## Al (Fm3̄m, no. 225), Si_Al + H_i defect complex, 108-atom host supercell, defects separated by 1.91 Å, no host atom adjacent to both, 3 aluminum atoms next to the hydrogen
DFT-r2SCAN results
remark: not checked against measurements
binding energy (positive for attraction): -0.063 eV

## platinum cluster (n = 6) on a bare theta-phase TaN(0001) substrate with an tantalum-terminated surface, adsorption only, no surface reaction
DFT-PBEsol results
remark: the same calculation in r2SCAN+rVV10 missed its lab check; a larger cell may hold a lower, longer shape
energy of the heaped or upright form less the flat-lying form: 2.47 eV

## clean NiSi(010) (Pnma setting, b the shortest axis), C atom (in C10H10Ru; bonded to H, 2 C and Ru; one of 8 alike) of reacted RuCp2 (rearranged), at a coverage of 0.89/nm²
PBEsol ΔSCF on r2SCAN+rVV10 geometries results
remark: not checked against measurements; the thin slab distorts; the surface is metastable, as it has a lower form; other products may be lower
binding-energy shift ΔEB of the C 1s level from that of C bound to H, 2 C and Ru in gaseous Cp2Ru after addition of the adsorbate-free surface's work function φ: -0.05 eV

## alpha-Ga₂O₃, germanium-on-gallium substitution (GeGa), q = +1, defect density 1×10²⁰ cm⁻³, without phonon-carrier scattering, orientational average
r2SCAN + T-matrix and Boltzmann transport results
remark: this method missed its lab check on dopants that give free carriers
κL (300 K, defect mass perturbation only): 16.3 W/(m·K)

## CF adsorbed on bare α-Al2O3(0001), coverage 0.73 per nm², reacted: split into C (on Al and O) and F (on Al), 1 C-F bond opened
r2SCAN+rVV10 results
remark: not checked against measurements; other products may be lower
reactive adsorption energy relative to the gas-phase molecule (negative = exothermic): -2.81 eV

## the gas-phase reaction Hf(MeCp)2Me(OMe) + H2O → Hf(MeCp)2Me(OH) + MeOH
transition-state theory on PBE0-D3(BJ) results
remark: not checked against measurements; the barrier from the reactants' complex may be much higher
log10 of the reaction frequency per molecule (s⁻¹) in 100 Pa of co-reactant at 200 °C: -1.3
log10 of the reaction frequency per molecule (s⁻¹) in 100 Pa of co-reactant at 300 °C: -0.8
log10 of the reaction frequency per molecule (s⁻¹) in 100 Pa of co-reactant at 400 °C: -0.5

## Ga3≡N• dangling bond near the SiO₂/polar GaN interfaces, 0.8 Å into the GaN from interface 2, the N face, (000-1), of GaN against SiO2, total charge 0, reaction: N-H → bare N + H on a nearby anion
HSE06 + transition-state theory with a kT/h prefactor results
remark: one path at one site in one model; not checked against measurements
decadic logarithm of the forward rate constant in 1/s, corrected for zero-point energy, at 125 °C: -3.0
decadic logarithm of the forward rate constant in 1/s, corrected for zero-point energy, at 400 °C: 3.7

## gas-phase reaction BCl2(OSiH3) → BCl2 + OSiH3
a collision-limit estimate on ωB97M(2)//PBE0-D3(BJ) results
remark: not checked against measurements
log10 of the upper limit to the high-pressure-limit rate constant (s⁻¹) at 200 °C: -50.3
log10 of the upper limit to the high-pressure-limit rate constant (s⁻¹) at 300 °C: -38.2
log10 of the upper limit to the high-pressure-limit rate constant (s⁻¹) at 400 °C: -29.7